HSE06+D3 run on ZrS2I2 (P-1), +1.5% equibiaxial strain in (001) finished: V/N = 32.5 Å³ per atom
r²SCAN run on TiCoScSi2 (C2/m) finished: V/N = 14.8 Å³ per atom